DFT results

Task: estimate the B3LYP-D4/C-PCM with 12 explicit outer waters result for [Ru(NH$_3$)(H$_2$O)$_5$]⁴⁺(aq) (S = 1 state in an octahedral environment).
Answer: mean length of the Ru–ammine bonds 2.067 Å, mean Ru–O(aqua) distance 1.991 Å, number of H-bonds donated by the solute to the outer waters 11 and count of accepted hydrogen bonds from outer-sphere water 1

Task: estimate the B3LYP-D4/C-PCM with 12 explicit outer waters result for the aqueous [Ru(NH$_3$)(OH)$_4$(H$_2$O)] complex (S = 1 state in an octahedral environment).
Answer: mean length of the Ru–ammine bonds 2.119 Å, d$_{avg}$(Ru–OH) 1.970 Å, mean Ru–O(aqua) distance 2.081 Å, number of H-bonds donated by the solute to the outer waters 7 and count of accepted hydrogen bonds from outer-sphere water 6